Crystal & Symmetry & System & Method & Result & experiment \\
\hline
CuZrF6 & P21/c & - & TASK & largest spin moment on one atom 0.792 μB & - \\
Sr3NiPtO6 & R-3c & - & HSE06 & largest spin moment on one atom 1.708 μB & - \\
corundum-type V2O3 & R-3c, no. 167 & ε_biax = +0.5% in the (11-20) plane & HSE06 & largest spin moment on one atom 1.897 μB & unstrained V2O3 (R-3c): ordered moment 1.2 μB (for V) \\
K2MnCl4Br2 & I4/mmm & +2.4% uniaxial strain along [001] & PBEsol+SOC & largest spin moment on one atom 2.879 μB; largest orbital moment on one atom, in size 0.003 μB & - \\